Calculated properties

AgBa2CuSb2 in P-6m2, uniaxial strain ε = -1% along [11-20]
functional: r2SCAN
unit-cell edge length c: 9.460 Å
crystal density: 6.254 g/cm3
avg. NN distance r_NN: 3.012 Å
shortest center-to-vertex distance in the Ag coordination polyhedron: 2.726 Å
maximum first-shell bond length around silver: 2.735 Å
mean transverse strain ε_trans: 0.273 %

Sn2H2Cl4 in P21/c, at 2 GPa
functional: LDA
remark: doubtful
CBM effective mass: 1.21 m_e

Br3RbYb in Pm-3m
functional: MACE-MPA-0 (machine-learned potential)
ΔH_f: -2.13 eV/atom

FTeY in P6_3/mmc, uniaxial strain ε = +2.4% along [11-20]
functional: PBEsol
volume per atom: 24.1 Å^3/atom